{"compound": "amorphous mixed oxide of indium, gallium and zinc in the atomic proportions 2:3:1", "system": "O atom (bonded to 1 In and 2 Ga; 2.33 Å from the defect) at an O vacancy with one H 2.9 Å away (charge -1; as H on metal; the missing O was bonded to 1 In and 2 Ga; the metals nearest to the vacant site are Ga at 1.4 Å, Ga at 1.6 Å, In at 2.2 Å, Ga at 2.8 Å and Ga at 3.5 Å)", "method": "HSE06 on r²SCAN geometries", "remark": "such values missed their lab check; a learned potential made the glass; metals trap two of the electrons, and in HSE06 such forms are almost never as stable as charge +1", "NQCC C_Q for ¹⁷O [MHz]": 6.24}
{"compound": "amorphous mixed oxide of indium, gallium and zinc in the atomic proportions 3:1:1", "system": "O atom (bonded to 3 In at 2.05 to 2.09 Å), defect-free, melt-quenched sample 5", "method": "LAK on r²SCAN geometries", "remark": "such values missed their lab check; a learned potential made the glass", "NQCC C_Q for ¹⁷O [MHz]": 4.38}